DFT results

With PBE, we obtain for a slab model of the (100) surface of ordered Ta0.8Nb0.2C (~9 Å slab cut parallel to {211} of the cubic parent structure, with Hf occupying the outermost Ta sites) an average nearest-neighbor distance ⟨dNN⟩ of 2.141 angstrom, an out-of-plane distance between the outermost atoms of 8.031 angstrom and a dNN between a substituted site and the rest of the film of 2.152 angstrom.

With PBEsol, we obtain for In(0001) surface (P6_3/mmc) (t_film = 13.6 Å) an average nearest-neighbor distance ⟨dNN⟩ of 3.283 angstrom and a slab thickness d between the centres of the outermost atoms of 10.71 angstrom.

Calculations on the (001) surface of TiGe2O6 (C2) (11.6 Å film) with PBEsol yield an average nearest-neighbor distance ⟨dNN⟩ of 1.744 angstrom, a slab thickness d between the centres of the outermost atoms of 9.323 angstrom and a shortest interatomic distance of 1.720 angstrom.

With r2SCAN, we obtain for ilmenite-type MgO3Ti(0001) surface (t_film = 4.6 Å) an average nearest-neighbor distance ⟨dNN⟩ of 1.896 angstrom, a slab thickness d between the centres of the outermost atoms of 3.119 angstrom and a shortest interatomic distance of 1.893 angstrom.